Task: estimate the DFT (PBEsol) result for TiSe (titanium selenide) [Pnma] (remark: doubtful).
Answer: λep 0.259 and electron mean free path at 300 K 4.727 nm

Q: What does r2SCAN meta-GGA give for intermetallic Ta5Mo [Cmmm]?
A: The λep is 0.802 and the electron mean free path at 300 K is 4.034 nm.

Q: What does r2SCAN meta-GGA give for CaPdAg4 [F-43m]?
A: The λep is 0.369 and the electron mean free path at 300 K is 10.53 nm.

Q: What does DFT (PBEsol) give for MgTiNi2 [Fm-3m] (remark: doubtful: two programs disagree under PBEsol)?
A: The λep is 0.375.